Calculated properties

Q: What does PET-OMat-S (machine-learned potential) give for CoPd2Ni2 [I4mm]?
A: The wavenumber of the lowest-lying optical phonon at the Brillouin zone centre (negative if imaginary) is 94.47 1/cm.